gaseous SbMe2(NiPr2)⁺, doublet, cation of: (diisopropylamido)dimethylantimony | ωB97X-D3(BJ) (remark: the ion is at best metastable) | Hirshfeld charge of the antimony atom 0.47 e | Hirshfeld charge on each CH3 ligand 0.00 e | Hirshfeld partial charge on the N(CH(CH₃)₂)₂ ligand 0.54 e | Hirshfeld spin population on the Sb atom 0.01 | Hirshfeld spin on each CH₃ ligand 0.02 | Hirshfeld-partitioned spin on the diisopropylamido ligand 0.96